At the r2SCAN+rVV10 level, (Ca, Hf)-codoped w-Al0.75Sc0.25N with Ca on 4.17% and Hf on 4.17% of cation sites (zero stress, single Al32Sc12Hf2Ca2N48 SQS, lowest-energy unconstrained switching path found, 48 f.u. reversed) (remark: not checked against measurements) shows a switching barrier of 66.6 meV per formula unit.
According to r2SCAN+rVV10, MoO2Cl2 on the AlN(0001) surface with three F atoms per four top-layer Al (non-dissociative adsorption, θ = 1.00 nm⁻²) (remark: not checked against measurements; the slab has an unscreened polarization field; a bond of the surface opens) has an adsorption energy (negative if bound) of -3.13 eV.
At the r²SCAN level, Be_i at the 30° Shockley partial in Si (silicon) (Fd-3m) (Burgers vector 1/6⟨112⟩, line along ⟨110⟩, glide plane (111), core structure: glide set, with its core atoms paired along the line, one defect per 15.4 Å of line) (remark: this method missed its lab check) shows a binding energy to the dislocation (positive if they attract, Fermi level at mid-gap, charge 0 at the core and +1 in the bulk) of 0.90 eV, a binding energy to the dislocation (positive if they attract, charge +2) of 0.47 eV, a binding energy to the dislocation (positive if they attract, charge +1) of 0.58 eV and a binding energy to the dislocation (positive if they attract, charge 0) of 1.06 eV.
According to HSE06, As replacing Ga near the interface between an Al2O3 overlayer and cation-terminated In0.5Ga0.5As(001) (distance into In0.5Ga0.5As from interface 1 of 6.5 Å, interface 1 being the upper (001) face of In0.5Ga0.5As with cation termination, against Al2O3, neighbours 4 As) (remark: one site in one model; this method missed its lab check) has a transition level above valence band of In0.5Ga0.5As (+1/0) of 0.40 eV, a transition level below conduction band of In0.5Ga0.5As (+1/0) of 0.12 eV, a transition level above valence band of amorphous Al2O3 (+1/0) of 2.80 eV and a transition level below conduction band of amorphous Al2O3 (+1/0) of 2.64 eV.
According to transition-state theory with Eckart tunneling on PBE0-D3(BJ)//ωB97X-D3(BJ), the protonolysis reaction WHF5(g) + H2(g) → WH2F4(g) + HF(g) (remark: the same calculation in ωB97M-V missed its lab check on rates) has a log10 of the rate constant in cm³ molecule⁻¹ s⁻¹ (100 °C, high-pressure limit) of -26.2, a log10 of the rate constant in cm³ molecule⁻¹ s⁻¹ (200 °C, high-pressure limit) of -23.3, a log10 of the rate constant in cm³ molecule⁻¹ s⁻¹ (300 °C, high-pressure limit) of -21.4 and a log10 of the rate constant in cm³ molecule⁻¹ s⁻¹ (400 °C, high-pressure limit) of -20.0.
At the RPBE//rev-vdW-DF2 level, CH3CH2C(a) → CH3CHC(a) + H(a) on the Al-terminated (10-11) face of Ni2Al3 (remark: not checked against measurements) shows a reaction energy (each species adsorbed separately) of 0.35 eV.
At the r2SCAN+rVV10 level, the reaction Nb-O + H2 → Nb-H + H-O of one molecule with one Nb-O bond in amorphous Nb2O5 (at one 3.99 Å bond picked for a low transition state, with the attacked Nb bonded to 6 O, and the leaving O to 2 Nb at angles of 55° and 167° to the bond) (remark: barely checked against measurements; a learned potential made the glass; other bonds change too; probably about 0.2 eV too low, to judge by coupled cluster on molecules; the search is unsure in glasses with a metal; reducing the cations instead may be far more favourable; the attacked bond doesn't fully break) shows an activation barrier (from the molecule's lowest state beside the bond) of 0.67 eV.
At the HSE06 on r2SCAN geometries level, a metal with a share of the trapped electrons at an O vacancy holding one H (charge -1; with two electrons trapped on metals) in amorphous InGaO_x (In/Ga = 1/2) (remark: such values missed their lab check; a learned potential made the glass; some sites aren't minima in HSE06; some sites include a lasting rearrangement of the glass; most sites are probably less stable than at charge +1) shows a size of the quadrupole coupling C_Q of ⁷¹Ga (mean over 17 sites where that is Ga) of 23.8 MHz, a size of the quadrupole coupling C_Q of ⁷¹Ga (lowest of 17 sites where that is Ga) of 12.5 MHz, a size of the quadrupole coupling C_Q of ⁷¹Ga (highest of 17 sites where that is Ga) of 44.8 MHz and a scatter (1σ) of the size of the quadrupole coupling C_Q of ⁷¹Ga (over 17 sites where that is Ga) of 9.8 MHz.
According to LC-ωPBE-D3(BJ)/SMD//B3LYP-D4 with no outer waters, the aqueous conversion of [Ce(C7H5O2)(H2O)7]²⁺ (capped square antiprismatic, doublet, ligand bound by 2 carboxyl O) to [Ce(C7H5O2)(H2O)6]²⁺ (dodecahedral, doublet, ligand bound by 2 carboxyl O) (balanced by liquid water; ligand, in any protonation state: benzoate) (remark: not checked against measurements) has a standard Gibbs energy change at 25 °C of -2.5 kJ/mol.
At the r2SCAN+rVV10 level, the etch step Cl2(g) → Cl (on a further Br) + Cl (on a further Ge), with the surface's Ge-Br parted, which frees BrCl (the first reaction of Cl2 near the Ge-Ge back bond of (*Ge)3GeBr) on Br-terminated Ge(111) with one Br per top-layer Ge atom (surface area of 1.25 nm² per cell) shows a Cl-Cl distance at the transition state (a bond that the reaction breaks) of 3.04 Å and a lower bound on the transition state's imaginary frequency of 214 cm-1.
At the ωB97M-V/SMD//B3LYP-D4 level, the second transition state in the aqueous cleavage of the Sn-O bond of Sn(OH)3-OGa(OH)2(H2O) (a cluster model of an oxide of In, Ga, Zn or Sn, such as IGZO or ITO) by H3PO4 (3 further explicit waters, etchant at 1 mol/L, a path on which the metal first binds the new group; at this point: Sn-O breaks and 2 H transfers) shows a Sn-O Wiberg bond order (bond to the leaving group) of 0.20, an intrinsic atomic orbital charge on the central Sn of 1.96 e and an intrinsic atomic orbital charge on the leaving O of -0.74 e.
According to GGA-PBEsol, the band of the antisymmetric Hf-Cl stretch of Cl bonded to Hf (one mode per cell) at the reacting site after the step Ta-O-H* + HfCl4 → Ta-O-HfCl3* + HCl (earlier: TaCl5 binds at O-H and loses Cl as HCl, then H2O replaces the grafted group's Cl with OH, releasing HCl (four times)) on (101) surface of α-cristobalite SiO2 with 4.9 Q³ silanols/nm² (in-plane cell area of 1.6 nm²) (remark: not checked against measurements; the product may have lower forms; less sure, as it couples to atoms that were held; rough, from few k-points) has an infrared intensity (per cell, summed over both in-plane directions) of 8.3 km/mol.
According to GGA-PBEsol, a SnS-type PbSnSeTe monolayer in which Sn and Se sit on the upper side and Pb and Te on the lower side (diagonally polarized form, fully relaxed) (remark: not checked against measurements) has an energy relative to the polar form of 7.30 meV per 4-atom cell.
At the rev-vdW-DF2//r2SCAN+rVV10 level, the etch reaction NiF2(s) + 2 NH3(g) → NiF2(NH3)2(g) of bulk solid phase of NiF2 (P42/mnm) (remark: only r2SCAN+rVV10 has a lab check's verdict; a structure isn't fully relaxed; another spin state is close in energy) shows an overall reaction energy per atom removed of -0.12 eV.
According to r2SCAN molecular dynamics, one impact of a neutral 50 eV Ar atom on chlorinated monoclinic HfO2(-111), with 2.3 terminal Cl and 6.9 bridging Cl per nm² (incident along the normal, aimed at a point 0.1 Å from the highest Hf atom, on a line that passes 0.10 Å from Hf at the top and 1.27 Å from O 1.5 Å below the top, slab at 0 K) (remark: not checked against measurements; one trajectory, not a mean) has a kinetic energy of the reflected Ar of 20.12 eV, a share of its energy that the reflected Ar keeps of 40.2 %, an exit angle of the reflected Ar (from the normal) of 15 degrees and a scattering angle of the reflected Ar (from its incident direction) of 165 degrees.
According to rev-vdW-DF2, the band of the C-C stretch of CH bonded to two C and Ru (the higher in wavenumber of 2 such; 2 modes per cell) at the reacting site after the step RuCp2 → Ru(C5H5)* + C5H5* on bare iridium (111) substrate (in-plane cell area of 1.0 nm²) (remark: not checked against measurements; the product may have lower forms) has an infrared intensity (per cell, field normal to the surface) of 0.3 km/mol.